With r²SCAN, we obtain for CaAu$_{2}$ZnGa$_{2}$ intermetallic [No. 164] a real permittivity ε′ at 633 nm of -2.9 and an imaginary part of the dielectric function at 633 nm of 23. Calculations on Hf$_{2}$ZrAu$_{6}$ intermetallic [No. 12] with r²SCAN yield a real permittivity ε′ at 633 nm of 5.7 and an imaginary part of the dielectric function at 633 nm of 18. With r²SCAN, we obtain for magnesium iridium boride (Mg$_{6}$Ir$_{11}$B$_{6}$) [No. 47] a real permittivity ε′ at 633 nm of 4.8 and an imaginary part of the dielectric function at 633 nm of 18. Calculations on La$_{2}$MgAu$_{4}$Sn$_{3}$ intermetallic [No. 115] with r²SCAN yield a real permittivity ε′ at 633 nm of 2.6 and an imaginary part of the dielectric function at 633 nm of 18. With r²SCAN, we obtain for lanthanum indium nitride (La$_{2}$InN) [No. 63] a real permittivity ε′ at 633 nm of 1.7 and an imaginary part of the dielectric function at 633 nm of 20. Calculations on Y$_{3}$Au$_{3}$Ga$_{8}$ intermetallic [No. 12] with r²SCAN yield a real permittivity ε′ at 633 nm of -2.8 and an imaginary part of the dielectric function at 633 nm of 25. With r²SCAN, we obtain for strontium rhodium iridium silicide (SrRhIrSi$_{2}$) [No. 119] a real permittivity ε′ at 633 nm of 1.9 and an imaginary part of the dielectric function at 633 nm of 12. With r²SCAN, we obtain for SrRh$_{3}$ intermetallic [No. 166] a real permittivity ε′ at 633 nm of -13 and an imaginary part of the dielectric function at 633 nm of 26. With r²SCAN, we obtain for Ag$_{3}$ZnAl$_{4}$ intermetallic [No. 71] a real permittivity ε′ at 633 nm of -12 and an imaginary part of the dielectric function at 633 nm of 35. Calculations on Ca2Cu4Ga3 [Cmce] with r²SCAN yield a real permittivity ε′ at 633 nm of -16 and an imaginary part of the dielectric function at 633 nm of 12. Calculations on Ti$_{8}$C$_{3}$ON$_{4}$ [No. 166] with r²SCAN yield a real permittivity ε′ at 633 nm of -2.5 and an imaginary part of the dielectric function at 633 nm of 6.3. Calculations on LaYPdAu intermetallic [No. 38] with r²SCAN yield a real permittivity ε′ at 633 nm of -0.75 and an imaginary part of the dielectric function at 633 nm of 12. With r²SCAN, we obtain for Sc2RhAl3 [P63/mmc] a real permittivity ε′ at 633 nm of -2.5 and an imaginary part of the dielectric function at 633 nm of 22. Calculations on ordered Mg$_{1.5}$Zn$_{3.5}$Au [No. 166] with r²SCAN yield a real permittivity ε′ at 633 nm of -21 and an imaginary part of the dielectric function at 633 nm of 26. Calculations on hafnium zinc germanide (HfZn$_{2}$Ge$_{2}$) [No. 63] with r²SCAN yield a real permittivity ε′ at 633 nm of 4.0 and an imaginary part of the dielectric function at 633 nm of 32. Calculations on Ta$_{3}$Rh$_{5}$ intermetallic [No. 65] with r²SCAN yield a real permittivity ε′ at 633 nm of 8.8 and an imaginary part of the dielectric function at 633 nm of 28.